Simulation summary

With HSE06-D3(BJ)//r2SCAN+rVV10, we obtain for the reaction B2H6(g) → BH3* + BH3* (dissociative adsorption; the two halves go to neighbouring atoms of two dimers in one row) at whichever two nearby dimer atoms give the lowest path (bare Ge and bare Ge) on clean Ge(001)-2×1 (2.56 nm² cell) (remark: r2SCAN+rVV10 missed its lab check on barriers) an activation barrier (from an intermediate) of 1.15 eV, a transition-state energy (relative to the separated reactants) of 0.49 eV, a reverse barrier of 0.58 eV and an overall barrier (largest rise from any state to a later one) of 1.15 eV.
Calculations on an interstitial O atom near the interface of a SiO<sub>2</sub> layer on Si(001) (0.1 Å into the amorphous SiO2 from interface 1, bonded to 2 Si at charge 0, Fermi level at the VBM of Si, against O2 molecules) with HSE06 (remark: one site in one model; not checked against measurements) yield a formation energy (charge 0) of -4.28 eV.
Calculations on the elementary step SiClCH2CHCH2* → CH2CHCH2* + SiCl* over (Ni,Si)-terminated NiSi(010) indexed with b < a < c with r2SCAN+rVV10//rev-vdW-DF2 (remark: not checked against measurements) yield a reaction energy (each species adsorbed separately) of -0.10 eV.
Calculations on a single niobium adatom at a close-packed step of Ag(100) with RPBE (remark: the same calculation in r2SCAN+rVV10 missed its lab check on barriers; the adatom is metastable, as it's lower once it enters or rearranges the surface) yield a hopping barrier on the upper terrace of 0.581 eV, a hopping barrier along the step's foot of 0.337 eV, a barrier for descending the step by a hop, from its upper edge of 0.927 eV, a Ehrlich-Schwoebel barrier by a hop (descent saddle less terrace saddle) of 0.385 eV, a barrier for descending the step by exchange, from its upper edge of 0.229 eV and a Ehrlich-Schwoebel barrier by exchange (descent saddle less terrace saddle) of -0.313 eV.
Calculations on thermal NiAl ALD on NiAl(100) with Al termination (first precursor Ni(CO)<sub>4</sub>, second precursor Al(CH<sub>3</sub>CH(CH<sub>2</sub>)CH<sub>3</sub>)3) (doses: 10 Pa for 2 s then 100 Pa for 10 s, with 5 s purges) with a mean-field microkinetic model on rev-vdW-DF2 (worse than guessing on published processes) (remark: this model missed its lab check; growth from the precursor alone may be false; the model has no sink for the precursor's carbon, so any that stays limits growth; saturation is unsure, as dense layers rebuild the surface; growth, off the film's composition, with solid C favoured; the co-reactant alone keeps depositing its own metal) yield a net Al growth per cycle (100 °C) of 26 atoms/nm² and a net Ni growth per cycle (100 °C) of 0.71 atoms/nm².
Calculations on C substituting for Si at the coincidence interface of tetragonal MoSi2(110) with Ta-terminated WC-type TaN(0001) (one solute atom per 0.71 nm², matched at 4:9 surface cells, rotated by 0.1°, TaN strained by 2.8% and 2.5%) with PBEsol (remark: the same calculation in r2SCAN missed its lab check; an idealized interface, with no sites tried inside the TaN; the conductor would break within itself first) yield a Rice-Wang change in the work of separation per solute atom (negative if embrittling) (solute on the TaN fracture surface) of -0.37 eV.
With PBEsol on HSE06 geometries, we obtain for K on Al's site in wurtzite AlN (P63mc) (charge +1, spin 3/2, about C3v symmetry, nucleus: N with 3 Al at 1.82 to 1.83 Å and 1 K at 2.39 Å, 3.78 Å from the atom with the most spin) (remark: a state with opposed spins is lower; the ground state is unsure) an isotropic ¹⁴N hyperfine coupling a of 1.50 MHz, an axial ¹⁴N hyperfine coupling b (A∥ = a + 2b) of 3.59 MHz, a quadrupole coupling eQVzz/h of ¹⁴N of 1.03 MHz and a net spin on the atom (in its Voronoi cell) of 0.225 electrons.
Calculations on the bimolecular oxidative-addition reaction between Co(CH<sub>2</sub>CHCH<sub>2</sub>)(CO)<sub>2</sub>(g) and CH<sub>3</sub>OH(g) producing CoH(CH<sub>2</sub>CHCH<sub>2</sub>)(CH<sub>3</sub>O)(CO)<sub>2</sub>(g) with transition-state theory with Eckart tunneling on PBE0-D3(BJ)//ωB97X-D3(BJ) (remark: the same calculation in ωB97M-V missed its lab check on rates; may be far slower at low pressure) yield a log10 of the rate constant in cm³ molecule⁻¹ s⁻¹ (100 °C, high-pressure limit) of -34.1, a log10 of the rate constant in cm³ molecule⁻¹ s⁻¹ (200 °C, high-pressure limit) of -30.1, a log10 of the rate constant in cm³ molecule⁻¹ s⁻¹ (300 °C, high-pressure limit) of -27.4 and a log10 of the rate constant in cm³ molecule⁻¹ s⁻¹ (400 °C, high-pressure limit) of -25.4.
Calculations on a surface Ti atom (bonded to 5 N, and to S of the adsorbate; level with the adsorbate-free surface's top heavy atom) beside reacted SOCl2 (split into OS (on Ti) and 2 × Cl (on Ti)) on bare TiN(100) (coverage 0.86 per nm²) with RPBE ΔSCF on r2SCAN+rVV10 geometries (remark: its lab check passed, but had no case like this; its calibration, in a metal, may not carry over; other products may be lower) yield a core-level Ti 2p3/2 binding energy (from the Fermi level, calibrated to one measured line) of 454.97 eV.
Calculations on a Te substitutional on As complexed with a C substitutional on As (Te<sub>As</sub>–C<sub>As</sub>) in cubic GaAs (global-minimum configuration found for each charge state) with HSE06 yield a lowest principal value of the elastic dipole (positive if it expands the crystal) (charge 0) of -7.5 eV, a middle principal value of the elastic dipole (positive if it expands the crystal) (charge 0) of -7.5 eV and a highest principal value of the elastic dipole (positive if it expands the crystal) (charge 0) of -6.1 eV.
Calculations on the etch step HCl(g) → Cl (on 1 Hf) + H (on 1 O), with the surface's H-O formed, and O-H parted (HCl splitting its H-Cl bond, starting over Hf and O) on hydroxylated m-HfO<sub>2</sub>(-111) with terminal and bridging OH coverages of 2.3 and 2.3 nm⁻², respectively (simulation cell with a 1.31 nm² cross-section parallel to the surface) with r2SCAN+rVV10 yield a zero-point correction to the adsorption energy before reaction of 0.06 eV and a zero-point correction to the reaction energy (from the separated reactants to the product) of 0.17 eV.
Calculations on the reaction of the F⁻ anion with Si(OH)<sub>2</sub>F–OSiH<sub>3</sub> (model compound for SiO<sub>2</sub>) that cleaves the Si–O linkage in water (explicit solvation by 4 further H2O, 1 mol dm⁻³ etchant, by an associative mechanism) with r2SCAN-D4/SMD//B3LYP-D4 (remark: this method missed its lab check) yield a Gibbs energy barrier at 25 °C (largest rise from the reactants or any minimum reached first) of 54.6 kJ/mol and a log10 of the Eyring rate per bond in s⁻¹ (25 °C, 1 mol/L of etchant) of 3.2.